Computed values

Within r2SCAN+rVV10, HfO2 in the tetragonal P42/nmc phase with 3.12% barium and 3.12% tungsten substitution on the cation sublattice (zero external stress, random alloy modelled by one Hf30BaWO64 SQS) (remark: the tetragonal cell is distorted, and is tetragonal only on average) is found to have a mean atomic charge of Ba from Bader analysis of 1.53 e, a mean atomic charge of Hf from Bader analysis of 2.73 e, a mean atomic charge of W from Bader analysis of 3.10 e and a mean atomic charge of O from Bader analysis of -1.35 e.